When magnesium replacing aluminum next to a copper interstitial defect in sapphire (Al2O3) (charge +1, spin 1/2, about C1 symmetry, nucleus: O with 3 Al at 1.86 to 2.04 Å, 1 Cu at 1.95 Å and 1 Mg at 2.08 Å, 1.95 Å from the atom with the most spin) is calculated with DFT-HSE06, the Fermi contact hyperfine coupling a_iso of ¹⁷O is -31.9 MHz, the A_dip(¹⁷O) (A∥ = A_iso + 2A_dip) is -13.7 MHz, the electric quadrupole interaction constant eQV_zz/h of O-17 is -1.80 MHz, the quadrupolar asymmetry parameter ηQ is 0.79, the spin density integrated over the atom's Voronoi cell is 0.070 electrons and the Ns↑ − Ns↓ in the atom's PAW sphere is 0.004 electrons.
We ran DFT (LDA) on rock salt AlN with P on 8.33% of the anion sites (σ = 0, Al48P4N44 supercell) (remark: the same calculation in r2SCAN+rVV10 missed its lab check) and found that its ΔE relative to wurtzite is 334.2 meV per formula unit.
When a Ga atom (with a share of the trapped electrons; neighbours O at 1.87, 1.88 and 1.91 Å; nearest metal Ga at 2.50 Å; 1.5 Å from the defect) at an O vacancy (charge 0; the missing O was bonded to 3 Ga; nearest metals Ga at 1.5 Å, Ga at 1.6 Å, Ga at 2.1 Å, Ga at 3.2 Å and Ga at 3.4 Å) in Ga2O3 in the amorphous state is calculated with LAK on r2SCAN geometries (remark: such values missed their lab check; a learned potential made the glass), the quadrupole interaction constant C_Q of the ⁷¹Ga nucleus is -20.4 MHz and the ηQ is 0.51.
We ran RPBE//r2SCAN+rVV10 on S-covered W(110) at a coverage of 7.1 S atoms/nm², starting from the clean surface (periodic surface cell, 0.85 nm² in area) (remark: r2SCAN+rVV10 missed its lab check on level shifts) and found that its work function (WF) is 4.72 eV and its ΔΦ relative to the unmodified surface is 0.08 eV.
We ran LAK on r2SCAN geometries on an O atom (bonded to 2 In and 2 Zn; 3.02 Å from the defect) at an O vacancy with one H 2.6 Å away (charge -1; as H on metal; the missing O was bonded to 2 In and 2 Zn; the metals nearest to the vacant site are In at 1.6 Å, In at 1.9 Å, Zn at 2.6 Å, Zn at 2.7 Å and Zn at 2.9 Å) in amorphous In-Ga-Zn oxide (In:Ga:Zn = 5:1:6) (remark: such values missed their lab check; a learned potential made the glass; it may ionize in a larger cell; metals trap two of the electrons, and in HSE06 such forms are almost never as stable as charge +1) and found that its C_Q(¹⁷O) is -1.86 MHz.
When an O atom (bonded to 3 Ga; 3.84 Å from the defect) at interstitial H (charge -1; as H on metal; nearest metals Ga at 1.6 Å, In at 1.9 Å, Ga at 2.9 Å, Ga at 3.3 Å and In at 3.6 Å) in amorphous oxide of In and Ga in the atomic ratio 1:2 is calculated with LAK on r2SCAN geometries (remark: such values missed their lab check; a learned potential made the glass; usually not the lowest form at this charge), the C_Q(¹⁷O) is 4.94 MHz.
When diffusion of the interstitial N along the coincidence interface of C54 TiSi2(001) with Ru(0001) (matched at 1:3 surface cells, rotated by 29.9°, Ru strained by 2% and 1.4%, with a the shortest axis and c the longest) is calculated with DFT-PBEsol (remark: the same calculation in r2SCAN missed its lab check; an idealized interface), the energy change on moving the defect from bulk TiSi2 to the boundary (negative if energetically favourable) is -0.33 eV.
We ran r2SCAN+rVV10 on reconstructed hydroxylated tetragonal SrTiO3(001) with SrO termination, μ2-OH bridging two Sr plus lattice OH, after substitution of 0.8 OH/nm² by Cl (periodic surface cell, 1.21 nm² in area) and found that its ΔV_vac relative to the unmodified surface, referenced to the bulk-like potential in the slab interior is 0.72 eV.